[PBEsol] Mg4PTe2Br in Pmm2: electron effective mass m* = 0.19 m₀
[r2SCAN+rVV10] β-SiBr4, uniaxial [001] strain of -1.5%: electron effective mass m* = 0.68 m₀
[PBEsol] MgHfTa2O8 in P2: electron effective mass m* = 1.23 m₀
[PBE+D4] GaAlCu2O4 in P312: electron effective mass m* = 0.55 m₀
[PW91] Pb2CdMgO4 in Pm: electron effective mass m* = 0.60 m₀
[r²SCAN] GeScSbTe4 in R3m (remark: doubtful: the gap is so narrow that the bands may be inverted): electron effective mass m* = 0.21 m₀
[PBEsol] rhombohedral Al4C3: electron effective mass m* = 0.34 m₀
[PBEsol] 18R-ZnS, uniaxially strained by +1% along [0001], zero transverse strain: electron effective mass m* = 0.17 m₀; vs experimental value: unstrained ZnS (hexagonal (C6v)): electron mass 0.28 m_e (single crystal)
[PBE] TiZrBa2O6 in Pmm2: electron effective mass m* = 0.74 m₀
[PBE] SnGeS4 in I-4, uniaxial [100] strain of +0.8%: electron effective mass m* = 0.38 m₀
[LDA] TiZr2GeO8 in Cm, -3.6% equibiaxial strain in (010), other strain components zero (remark: doubtful): electron effective mass m* = 3.95 m₀
[PBE] In6AlP7 in R3m: electron effective mass m* = 0.06 m₀